Calculated properties

PBEsol gives LiN2 (P63/mmc) a ρph(300 K) along the most conductive axis of 20.79 micro-ohm cm, a maximum-to-minimum directional resistivity ratio of 9.13, a phonon-limited electrical resistivity at 77 K from the Ziman formula of 2.39 micro-ohm cm, a phonon-limited (1/ρ)(dρ/dT) at T = 300 K of 0.42 % per K, a Drude relaxation time at 300 K of 9.6 fs and a PBEsol plasma energy of 4.15 eV.